formula & symmetry & system & method & remark & result \\
\hline
novgorodovaite (Ca$_2$(C$_2$O$_4$)Cl$_2$·2H$_2$O) & - & N-for-O substitution (NO), site 8j at 0.11 0.32 0.99 & r2SCAN with HSE06 band edges & - & transition level above valence band (+1/0) 2.80 eV; transition level below conduction band (+1/0) 2.45 eV; transition level above valence band (0/-1) 3.21 eV; transition level below conduction band (0/-1) 2.05 eV \\
AgZn$_3$InS$_5$ & P1 & Ag-on-Zn antisite defect (AgZn), site 1a at 0.5 0.34 0.01 & r2SCAN with HSE06 band edges & further charges may be stable & unpaired electrons (charge 0) 1; unpaired electrons (charge -1) 0.00 \\
Ba$_2$SeS & R$\bar{3}$m & Se self-interstitial (Se$_\text{i}$) & DD-RSH-CAM & - & transition level above valence band (+2/0) 0.99 eV; transition level below conduction band (+2/0) 2.60 eV; transition level above valence band (0/-2) 3.18 eV; transition level below conduction band (0/-2) 0.41 eV \\
skutterudite iridium triphosphide & - & vacant P site (VP) & r2SCAN with HSE06 band edges & - & transition level above valence band (0/-1) 0.02 eV; transition level below conduction band (0/-1) 0.70 eV; transition level above valence band (-1/-2) 0.52 eV; transition level below conduction band (-1/-2) 0.20 eV \\
Ti$_4$CN$_3$ & R$\bar{3}$m & (01$\bar{1}$5) surface plane, top layer half a layer of N, then Ti, N, Ti and C & r²SCAN & - & tensile surface stress averaged over directions 2.2 N/m \\
AgCd$_2$GaS$_4$ & I$\bar{4}$2m & Yb-for-Cd substitution (YbCd) & r2SCAN with HSE06 band edges & - & zero phonon line (electron capture at charge +1) 1.06 eV; relaxation energy (electron capture at charge +1) 0.16 eV; emission peak if radiative (electron capture at charge +1) 0.90 eV; emission width at 300 K (electron capture at charge +1) 0.21 eV \\
Y2NiAs2 & P63/mmc & (0001) surface, ending in half a plane of Y over As and, on the other side, ending in half a plane of Y over NiAs & r²SCAN & - & mean surface energy 1.76 J/m²; mean tensile surface stress averaged over directions -0.5 N/m \\
ZnTa$_2$(P$_2$O$_7$)$_3$ & P2$_1$/c & neutral vacant O site (VO), site 4e at 0.14 0.5 0.4, O-rich & r²SCAN & - & formation energy 3.8 eV \\
TlHgICl$_2$ & P2$_1$/m & - & r2SCAN+rVV10 & - & calculated least direct gap 2.91 eV; calculated band gap with spin-orbit coupling 2.60 eV \\
sulvanite-type Cu3TaS4 & P-43m & P on S's site, in the growth that favours it most & r2SCAN with HSE06 band edges & further charges may be stable & formation energy with Fermi level at valence band top (charge +1) 1.41 eV; formation energy with Fermi level at valence band top (charge -1) 2.38 eV \\
BaMnF4 & Cmc21 & (010) surface, ending in F over F and Ba & r2SCAN+U & - & surface energy 0.4 J/m² \\
Hf$_2$Al$_3$ & Fdd2 & neutral vacant Hf site (VHf), Hf-rich & r²SCAN & - & formation energy 3.4 eV \\